* Be2MoN4Zn [I-4, tetragonal]: r2SCAN+rVV10 E_form -0.7 eV per atom
* NaBrF2 [I-4m2]: r2SCAN crystallographic density D_x 2.44 g/cm3, E_coh 2.77 eV per atom
* NbNiTe2 [Pmna, orthorhombic]: r2SCAN+rVV10 E_form -0.5 eV per atom
* ZnTiN2 (zinc titanium nitride) [P3m1, trigonal], compare: structure: LDA volume in the local-density approximation 10.14 Å³/atom, formation energy in the local density approximation -1.107 eV per atom
* MnReSi [P-3m1, trigonal]: r2SCAN volume 13 Å³/atom
* Cl6MgNiTl2 [P-3m1, trigonal]: r2SCAN+rVV10 crystallographic density D_x 4.89 g/cm3, energy above the convex hull of competing phases 11 meV atom⁻¹, E_coh 3.43 eV per atom
* TbCoSi2 [Cmcm]: PBE E_form -0.8 eV per atom
* CaIn2Te4 [I-4]: r2SCAN+rVV10 magnetic moment 0.0 μB/atom
* Au2Ba3O6 [Pmmm, orthorhombic]: r2SCAN+rVV10 E_form -1.9 eV per atom
* HfTiO4 (hafnium titanate) [I4_1/a, tetragonal]: DD-r2SCANH with spin-orbit coupling calculated bandgap 5.5 eV [experiment: HfTiO4 (orthorhombic, Pbcn): optical gap = 3.42 eV (film, as deposited, indirect allowed transition, XPS Hf:Ti 0.48:0.52, optical absorption)]
* TaVNi2Sn2 [P63/mmc]: r2SCAN B_0 162 GPa
* Co2As3S3 [R3]: r2SCAN E_form -0.3 eV per atom
* CsRbSe2 [P-62m, hexagonal]: r2SCAN+rVV10 crystallographic density D_x 3.80 g/cm3, energy above the convex hull of competing phases 24 meV atom⁻¹, E_coh 2.88 eV per atom
* InKMn2Te4 [I-42m, tetragonal]: r2SCAN+rVV10 site magnetic moment (max.) 4.39 μB, saturation magnetization 0.00 T, FM stabilisation energy against the most favourable competing order -38 meV per magnetic atom
* GdO4Sb [I4_1/a, tetragonal]: r2SCAN+rVV10 site magnetic moment (max.) 6.88 μB, saturation magnetization 0.00 T, FM stabilisation energy against the most favourable competing order -1 meV per magnetic atom
* B2 nickel beryllide: derived from r2SCAN and from the RPA on formation and cohesion (on PBE's orbitals) RPA correction to the formation energy 0.03 eV per atom
* Mg4O5V [R-3m, rhombohedral]: r2SCAN crystallographic density D_x 4.04 g/cm3, energy above the convex hull of competing phases 4 meV atom⁻¹, E_coh 5.40 eV per atom
* CoLi2OS [Pmma, orthorhombic]: a study of an altermagnet's splitting in HSE06 (with r2SCAN's k-mesh correction) (remark: from a coarse k-mesh) mean altermagnetic spin-splitting energy calculated with the HSE06 hybrid functional 0.104 eV
* CsF7HfRb2 [P4/mbm, tetragonal], compare: mixture: RPBE against the same mixture RPBE energy relative to the mixture of competing phases 0.0 meV atom⁻¹
* Ag2F9La [P4/nbm, tetragonal]: r2SCAN volume 18 Å³/atom
* AuInTe2 [P-42m]: r2SCAN+rVV10 E_form -0.2 eV per atom
* O4TiU [P2/c, monoclinic]: r2SCAN calculated smallest direct band-gap energy E_g,dir 0.55 eV
* AgSeTl [Pnma, orthorhombic]: optB86b-vdW magnetic moment 0.0 μB/atom
* TiNb2MoN4 [R-3m]: PBE volume 10 Å³/atom